DFT results

DFT-PBEsol run on MgCdZn4S6 (space group R3m), In substituting for Cd, 1 in 4 (remark: doubtful: the moment doesn't fit the electron count, so bands are partly filled on this k-mesh) finished: total spin moment m_s of the cell = 0.756 μ_B, highest spin magnetic moment among all atomic sites = 0.131 μ_B
r2SCAN+SOC run on Zr6CN2(10-10) surface (space group P-31m), 19.6 Å film (remark: doubtful: it includes the strain energy of another functional's geometry) finished: surface energy γ = 2.0 J m-2
DFT (r2SCAN) run on Hf6C (space group P-31m), Ge substituting for C, 1 in 4 finished: substitutional energy = 3.1 eV
DFT-PBEsol run on Pd7Sn7Pb (space group Pm) finished: E_form = -0.5 eV atom⁻¹
hybrid DFT (HSE06) run on Mg4PdAl (space group I422) finished: calculated electronic band gap = 0.0 eV
DFT (r2SCAN) run on ZrTi3Ta4Ge4 (space group Amm2) finished: avg. distance from Zr to its 5 NNs = 2.735 angstrom
r2SCAN+D3(BJ)-ATM run on BaV3O8 (space group P21/m), Cl substituting for O (site 6 of 6), 3.12% Cl finished: total spin moment m_s of the cell = 5 μ_B, highest spin magnetic moment among all atomic sites = 0.757 μ_B
MACE-MPA-0+D3(BJ) (machine-learned potential) run on cubic rubidium hexabromostannate(IV) finished: E_form = -1.5 eV atom⁻¹
MVS run on Re2SSeTe2, polonium-on-sulfur substitution (Po_S) in a sheet, 1 in 6 (remark: doubtful) finished: E_vac − E_VBM = 5.6 eV
HISS+SOC run on HfPt2S6 (space group R-3), sheet, 2 layers finished: calculated direct gap E_g,dir = 2.846 eV, directionally averaged hole effective mass (harmonic mean) = 0.763 m₀
PET-OMAD-S (machine-learned potential) run on Cs2SnZn2Te4 (space group P-1), neutral Sn interstitial, 27-atom cell, from the pure elements finished: ΔE_f = 1.7 eV
hybrid DFT (HSE06) run on SnGa2O4 (space group Ama2), neutral helium interstitial (He_i), 42-atom cell finished: maximum displacement of a host atom from its unrelaxed position = 0.146 angstrom
HSE12+SOC run on In3Al2NP4 (space group Cm) finished: effective mass of electrons = 0.15 m₀
DFT-PBEsol run on vanadium(II) selenide (VSe) (space group P6_3/mmc), rhodium-on-vanadium substitution (Rh_V), 1 in 18 (remark: not the ground state) finished: substitutional energy = 0.4 eV
HISS run on Zn5S4Te(100) surface (space group I-4), 17.4 Å film finished: electron affinity = 3.6 eV
hybrid DFT (HSE06) run on Sc8AgGa2(110) surface (space group C2/m), 13.3 Å film (remark: doubtful: it includes the strain energy of another functional's geometry) finished: surface energy γ = 1.3 J m-2